First-principles data

Within r²SCAN-D4//ωB97X-D3(BJ), dissociative ionization of gaseous MnCl(CO)4 to MnCl(CO)3⁺ + CO + 2e⁻ by electron impact (remark: not checked against measurements) is found to have a thermodynamic threshold (T = 0 K) of 9.47 eV. F-atom loss on electron ionization of gaseous HfF(OH)3 (products: Hf(OH)3⁺ + F + 2 e⁻) was studied in PBE0-D3(BJ)//ωB97X-D3(BJ) (remark: not checked against measurements), where its thermodynamic threshold (T = 0 K) equals 13.17 eV. dissociative electron attachment to gas-phase SnH(CF3) yielding Sn(CF3)⁻ + H was studied in PBE0-D3(BJ)//ωB97X-D3(BJ) (remark: not checked against measurements), where its thermodynamic threshold (T = 0 K) equals 0.79 eV. Within r²SCAN-D4//ωB97X-D3(BJ), the gas-phase dissociative ionization e⁻ + ZrCpBr3 → ZrBr3 + Cp⁺ + 2 e⁻ (remark: not checked against measurements) is found to have a thermodynamic threshold (T = 0 K) of 12.25 eV. Within B2GP-PLYP-D3(BJ)//ωB97X-D3(BJ), the gas-phase dissociative electron attachment e⁻ + Te(tBu)F → Te(tBu)⁻ + F (remark: not checked against measurements) is found to have a thermodynamic threshold (T = 0 K) of 1.82 eV. the gas-phase dissociative electron attachment e⁻ + InH(OH) → In(OH) + H⁻ was studied in PBE0-D3(BJ)//ωB97X-D3(BJ) (remark: not checked against measurements), where its thermodynamic threshold (T = 0 K) equals 0.30 eV. Within CCSD(T)//ωB97X-D3(BJ), the gas-phase dissociative ionization e⁻ + RuF(NH2) → Ru(NH2)⁺ + F + 2 e⁻ (remark: not checked against measurements) is found to have a thermodynamic threshold (T = 0 K) of 12.39 eV. Within PBE0-D3(BJ)//ωB97X-D3(BJ), dissociative electron attachment to gas-phase TiHF2 yielding TiF2⁻ + H (remark: not checked against measurements) is found to have a thermodynamic threshold (T = 0 K) of 1.81 eV. Within r²SCAN-D4//ωB97X-D3(BJ), dissociative electron attachment to gas-phase SiH2(NCO) yielding SiH(NCO)⁻ + H (remark: not checked against measurements) is found to have a thermodynamic threshold (T = 0 K) of 1.36 eV. Within ωB97M-V//ωB97X-D3(BJ), the gas-phase ion-pair formation e⁻ + WOF2 → WOF⁺ + F⁻ + e⁻ (remark: not checked against measurements) is found to have a thermodynamic threshold (T = 0 K) of 11.66 eV. Within PBE0-D3(BJ)//ωB97X-D3(BJ), the gas-phase dissociative ionization e⁻ + MoCp(allyl) → Mo(allyl) + Cp⁺ + 2 e⁻ (remark: not checked against measurements; a ground state's spin is unsure) is found to have a thermodynamic threshold (T = 0 K) of 12.34 eV. Within B2GP-PLYP-D3(BJ)//ωB97X-D3(BJ), dissociative electron attachment to gas-phase Ni(CO)3(py) yielding Ni(CO)3⁻ and pyridine (py: pyridine) (remark: not checked against measurements; the double hybrid and the other functionals disagree; spin-contaminated) is found to have a thermodynamic threshold (T = 0 K) of 0.38 eV. the gas-phase dissociative electron attachment e⁻ + MoF2(NH2) → MoF2⁻ + NH2 was studied in r²SCAN-D4//ωB97X-D3(BJ) (remark: not checked against measurements; a ground state's spin is unsure), where its thermodynamic threshold (T = 0 K) equals 2.32 eV. the gas-phase ion-pair formation e⁻ + SnF4(OMe2) → SnF4⁻ + Me2O⁺ + e⁻ was studied in r²SCAN-D4//ωB97X-D3(BJ) (remark: not checked against measurements), where its thermodynamic threshold (T = 0 K) equals 7.86 eV. dissociative attachment (e + BaS → Ba + S⁻, gas phase) was studied in PBE0-D3(BJ)//ωB97X-D3(BJ) (remark: not checked against measurements), where its thermodynamic threshold (T = 0 K) equals 2.55 eV. Within ωB97M-V//ωB97X-D3(BJ), the gas-phase EI fragmentation pathway FeOBr2 + e⁻ → FeOBr + Br⁺ + 2e⁻ (remark: not checked against measurements; the double hybrid and the other functionals disagree) is found to have a thermodynamic threshold (T = 0 K) of 13.24 eV. the gas-phase dissociative electron attachment e⁻ + BCl(OH) → BCl⁻ + OH was studied in CCSD(T)//ωB97X-D3(BJ) (remark: not checked against measurements), where its thermodynamic threshold (T = 0 K) equals 4.60 eV. Within CCSD(T)//ωB97X-D3(BJ), the Nb(SH)2⁺ + SH⁻ channel in the electron-impact ion-pair dissociation of gas-phase Nb(SH)3 (remark: not checked against measurements; the neutral has a lower form) is found to have a thermodynamic threshold (T = 0 K) of 8.62 eV. Within PBE0-D3(BJ)//ωB97X-D3(BJ), the gas-phase dissociative ionization e⁻ + SnH3Et → SnH2Et + H⁺ + 2 e⁻ (remark: not checked against measurements) is found to have a thermodynamic threshold (T = 0 K) of 16.73 eV. the gas-phase dissociative ionization e⁻ + RuCpEt(CO)2 → RuCp(CO)2 + C2H5⁺ + 2 e⁻ was studied in B2GP-PLYP-D3(BJ)//ωB97X-D3(BJ) (remark: not checked against measurements), where its thermodynamic threshold (T = 0 K) equals 10.44 eV. Within PBE0-D3(BJ)//ωB97X-D3(BJ), the gas-phase dissociative ionization e⁻ + SbFCl → SbF⁺ + Cl + 2 e⁻ (remark: not checked against measurements) is found to have a thermodynamic threshold (T = 0 K) of 12.03 eV. the gas-phase dissociative electron attachment e⁻ + GeOCl2 → GeCl2⁻ + O was studied in PBE0-D3(BJ)//ωB97X-D3(BJ) (remark: not checked against measurements), where its thermodynamic threshold (T = 0 K) equals 1.71 eV. Within r²SCAN-D4//ωB97X-D3(BJ), the gas-phase dissociative ionization e⁻ + SbH2(OMe) → SbH(OMe) + H⁺ + 2 e⁻ (remark: not checked against measurements) is found to have a thermodynamic threshold (T = 0 K) of 16.26 eV. Within ωB97M-V//ωB97X-D3(BJ), electron-impact ion-pair formation from gas-phase Si2H5Cl giving SiH3SiHCl⁺ and H⁻ (parent molecule: chlorodisilane) (remark: not checked against measurements) is found to have a thermodynamic threshold (T = 0 K) of 10.27 eV. Within ωB97M-V//ωB97X-D3(BJ), AlF3⁻ formation by DEA to AlF3·THF with loss of THF in the gas phase (thf: tetrahydrofuran) (remark: not checked against measurements) is found to have a thermodynamic threshold (T = 0 K) of 0.83 eV. Within PBE0-D3(BJ)//ωB97X-D3(BJ), the gas-phase dissociative electron attachment e⁻ + CrF3 → CrF2⁻ + F (remark: not checked against measurements) is found to have a thermodynamic threshold (T = 0 K) of 2.91 eV. the gas-phase dissociative ionization e⁻ + SnCl(OH)2 → SnCl(OH) + OH⁺ + 2 e⁻ was studied in PBE0-D3(BJ)//ωB97X-D3(BJ) (remark: not checked against measurements), where its thermodynamic threshold (T = 0 K) equals 14.71 eV. the gas-phase ion-pair formation e⁻ + ZnCl2(py) → ZnCl2⁻ + pyridine⁺ + e⁻ (py: pyridine) was studied in PBE0-D3(BJ)//ωB97X-D3(BJ) (remark: not checked against measurements), where its thermodynamic threshold (T = 0 K) equals 8.91 eV. Within B2GP-PLYP-D3(BJ)//ωB97X-D3(BJ), the gas-phase dissociative electron attachment e⁻ + n-C4F9 → C2F5⁻ + C2F4 (parent molecule: nonafluorobutyl radical) (remark: not checked against measurements) is found to have a thermodynamic threshold (T = 0 K) of -0.27 eV. the OH⁺ + BH + 2e⁻ fragmentation channel of gas-phase BH(OH) under electron impact was studied in B2GP-PLYP-D3(BJ)//ωB97X-D3(BJ) (remark: not checked against measurements), where its thermodynamic threshold (T = 0 K) equals 18.60 eV. formation of the NCO⁺ fragment ion via e⁻ + Ga(NCO) → Ga + NCO⁺ + 2e⁻ in the gas phase was studied in PBE0-D3(BJ)//ωB97X-D3(BJ) (remark: not checked against measurements), where its thermodynamic threshold (T = 0 K) equals 16.31 eV. Within PBE0-D3(BJ)//ωB97X-D3(BJ), the gas-phase EI fragmentation pathway AlH2 + e⁻ → AlH + H⁺ + 2e⁻ (remark: not checked against measurements) is found to have a thermodynamic threshold (T = 0 K) of 15.74 eV.